DFT results

Formula; Space group; System; Method; Remark; Result; expt.
BaHfSbBi; No. 160; -; PET-OMat-S (machine-learned potential); -; "C44 38.45 GPa; νH 0.279; longitudinal acoustic velocity (polycrystalline average) 3.135 km s⁻¹; polycrystalline transverse sound velocity 1.736 km s⁻¹; Debye characteristic temperature from elastic data 178.5 K"; -
ordered AlP0.5As0.5; No. 160; (11-20) surface plane, 9.9 Å thick; revPBE; -; E_vac − E_CBM 4.5 eV; -
AsP; No. 160; (11-20) surface plane, 21.8 Å thick; DFT-PBEsol; -; "mean distance to the closest neighbouring atom 2.370 Å; slab thickness between the outermost nuclei 19.91 Å; min. internuclear distance 2.291 Å"; -
ordered Ge0.125Si0.875; No. 156; neutral Si vacancy defect (Vac_Si) (site 3 of 7), 32-atom simulation cell; DFT-HSE06; -; "computed largest energy gap near the Fermi level 1.088 eV; computed E_LUMO − E_HOMO 1.088 eV"; -
ordered Mg0.5Cd0.5SnO3; No. 146; Sn-site Al (Al_Sn) (site 2 of 2), with 25% aluminum; PBE+D3(BJ); -; "total magnetization of the cell 1 μ_B; max. atomic spin moment ms 0.079 μ_B"; -
Ni3In2S2; R-3m; neutral In vacancy (8-fold site), 28-atom cell, from the pure elements; DFT-PBEsol; -; formation energy E_f 1.8 eV; -
L11 PtCo; No. 166; -; DFT-PBE; -; "unit-cell edge length a 2.705 Å; unit-cell parameter c 12.92 Å; density 15.46 g/cm3; mean distance to the closest neighbouring atom 2.660 Å; min. internuclear distance 2.660 Å"; PtCo (P4/mmm): density = 15.5 g/cm³ (equiatomic permanent-magnet alloy)
Cu3Se2; No. 8; neutral Cu vacancy defect (Vac_Cu) (8-fold site), supercell of 30 atoms, under copper-rich conditions; MACE-MPA-0 (machine-learned potential); -; formation energy E_f 0.2 eV; -
ordered Hf0.5Ti0.5VO4; No. 6; -; PW91; doubtful: it includes the strain energy of another functional's geometry; mixing energy relative to TiVO4 and HfVO4 in the Pmc21 structure -1.998 meV atom⁻¹; -
orthorhombic Mo2C; -; (001) surface plane, 5.2 Å thick; DFT-PBEsol; -; γ_surf 3.2 J/m^2; -
Ti2HfN3; No. 139; (110) surface plane, 4.3 Å thick; DFT-PBEsol; -; γ_surf 1.6 J/m^2; -
Sb2Te2Se; -; sheet; DFT (LDA); doubtful; E_vac − E_CBM 4.6 eV; -